Computed values

Within DFT-r2SCAN, Ti-doped Si (Fd-3m, 3.12 at.% substitutional Ti, 1.5×10²¹ cm⁻³) (neutral dopants arranged periodically, cell fixed to the undoped r2SCAN cell) is found to have a mean linear eigenstrain of the cell of 0.495 % and a doping-induced linear strain coefficient β (ε = βN) of 3.19 Å³.
A C atom (in C2H6N; bonded to 3 H and N; one of 2 alike) of the adsorbed product of the step Hf(NMe2)4 → Hf(NMe2)3* + NMe2* on clean Ta(110) surface (coverage 0.81 × 10¹⁴ cm⁻²) was studied in r²SCAN ΔSCF on r²SCAN+rVV10 geometries (remark: its lab check passed, but had no case like this; the product may have lower forms), where its C 1s binding energy (referenced to the Fermi level, calibrated to one measured line) equals 285.48 eV.
Within DFT-r2SCAN, an O atom (bonded to 1 In and 2 Ga at 1.86 to 2.17 Å) in amorphous indium gallium oxide with an atomic In:Ga ratio of 1:5 (defect-free quenched configuration #8) (remark: such values missed their lab check; a learned potential made the glass) is found to have a C_Q(¹⁷O) of 4.40 MHz and an asymmetry ηQ of the quadrupole coupling tensor of 0.62.
An O atom (bonded to 1 In, 1 Ga and 1 Zn; 3.07 Å from the defect) at an O vacancy holding one H (charge +1; as H on metal; the missing O was bonded to 1 In, 1 Ga and 1 Zn; nearest metals Ga at 1.9 Å, In at 2.1 Å, Zn at 2.2 Å, Ga at 3.5 Å and Zn at 3.6 Å) in amorphous 1:4:1 indium-gallium-zinc oxide was studied in LAK on r²SCAN geometries (remark: such values missed their lab check; a learned potential made the glass), where its C_Q(¹⁷O) equals 5.48 MHz.
Within transition-state theory on HSE06-D3(BJ)//r²SCAN+rVV10, the ligand transfer F* + Hhfac → hfac* + HF, which hands hfac to a top Al atom (originally bonded to 5 F) on (11-20) facet of α-AlF3 (A = 1.39 nm² per surface cell) (remark: r2SCAN+rVV10 missed its lab check on barriers) is found to have a log10 of the rate constant (s⁻¹) from the adsorbed state at 150 °C of -2.8, a log10 of the rate constant (s⁻¹) from the adsorbed state at 250 °C of 0.4 and a log10 of the rate constant (s⁻¹) from the adsorbed state at 350 °C of 2.5.
Within LAK on r²SCAN geometries, an In atom (bonded to 6 O; 3.40 Å from the defect) at interstitial H (charge +1; as a hydroxyl; nearest metals Zn at 2.4 Å, In at 2.6 Å, In at 2.7 Å, In at 2.8 Å and In at 3.4 Å) in amorphous 3:1:1 indium-gallium-zinc oxide (remark: such values missed their lab check, which had only other elements; a learned potential made the glass) is found to have a ¹¹⁵In NMR quadrupolar coupling parameter C_Q of 244 MHz.
Within ωB97M-V/SMD//B3LYP-D4 with 12 explicit outer waters, the acid dissociation [Ca(H3SiO4)(H2O)6]⁺ ⇌ [Ca(H2SiO4)(H2O)6] + H⁺ in water (ligand, in any protonation state: silicate) (remark: this method missed its lab check; the method's mean absolute error on like measurements is 1.6 log units) is found to have a dissociation constant (pKa, 25 °C) of 11.6 and a standard free energy of reaction (ΔG°_r, 25 °C) of 66.2 kJ mol⁻¹.
Within PBEsol on HSE06 geometries, the (V_N–Li_Ga) defect complex in wurtzite GaN (space group P63mc) (charge 0, spin 1/2, about Cs symmetry, nucleus: Ga with 4 N at 1.93 to 1.99 Å, 5.27 Å from the atom with the most spin, mean of 2 alike) (remark: this charge is never the stable one) is found to have an e²qQ/h for ⁶⁹Ga of 14.6 MHz and a ∫(ρ↑ − ρ↓) dV over the atom's Voronoi cell of 0.005 electrons.
N_O + H near the interface of amorphous Al2O3 on amorphous In3GaZn2O8 (0.1 Å into the a-In3GaZn2O8 from interface 1) was studied in HISS (remark: one site in one model; a metastable level in HSE06; the glass itself may hold the carrier; the same calculation in HSE06 missed its lab check), where its +1/0 trap level above the valence band edge of amorphous In3GaZn2O8 equals 0.86 eV.
Within ωB97M-V/SMD//B3LYP-D4, the reaction of H3PO4 with Si(OSiH3)F2–OSiH3 (model compound for SiO2) that cleaves the Si–O linkage in aqueous solution (2 additional explicit water molecules, 1 M etchant, associative mechanism) (remark: this method missed its lab check) is found to have an electronic energy change from the isolated reactants to the product complex of -25.3 kJ mol⁻¹.
A Cl atom (bonded to 2 Hf of the surface) of reacted SiMeCl3 (split into CH3Cl2Si (on Hf and O) and Cl (on Hf)) on clean (-111) face of HfO2 in the monoclinic phase (coverage 0.76 × 10¹⁴ cm⁻²) was studied in HSE06 ΔSCF on r²SCAN+rVV10 geometries (remark: its lab check passed, but had no case like this; other products may be lower), where its EB(Cl 2p3/2) (adsorbate-free surface E_vac = 0, calibrated to one experimental line) equals 203.58 eV.
gaseous Cu(OH)(iPr-amd) (name: (N,N'-diisopropylacetamidinato)(hydroxo)copper) was studied in G0W0@ωB97X-D3(BJ)//ωB97X-D3(BJ) (remark: not checked against measurements), where its vertical ionization energy from occupied level 55 (counted from the HOMO, degenerate levels as one) equals 29.2 eV.
Within r²SCAN+rVV10, HBr-adsorbed GaAs(110) (surface density 4.4 HBr nm⁻², no preadsorbed species) (A = 1.35 nm² per surface cell) (remark: from a provisional projection) is found to have a mean ICOHP in the starting surface of the gallium–arsenic back bonds that remain intact, surface Ga subsequently bonded to 1 added Br of -5.45 eV and an average Ga-As back-bond ICOHP after surface modification (unbroken bonds, surface Ga with 1 added Br) of -4.96 eV.
S diffusion along the (11-24)[1-100] symmetric tilt grain boundary in hcp Ru was studied in DFT-r2SCAN (remark: this method missed its lab check; may depend on the cell's width), where its activation energy difference relative to bulk diffusion, along the easiest direction equals -1.03 eV and its lowest grain-boundary diffusion activation energy relative to bulk, including the segregation energy equals -3.40 eV.
Within harmonic transition-state theory on rev-vdW-DF2, the elementary step AlI3* + * → AlI2* + I* on NiAl(100) with Al termination (remark: this method missed its lab check on barriers; an adsorbate has partly split; it probably has a faster way to split) is found to have a 300 °C reverse rate constant per site at unit coverages, log10(k/s⁻¹) of 8.2.
Within DFT-PBEsol, the Br_i defect in anatase TiO2 (minimum-energy geometry along the jump path) (remark: not checked against measurements) is found to have a trace of the relaxation volume tensor for q = +1, EF at the VBM of 13.3 Å³ and a relaxation volume in charge state +1 with the Fermi level at the conduction band minimum of 12.1 Å³.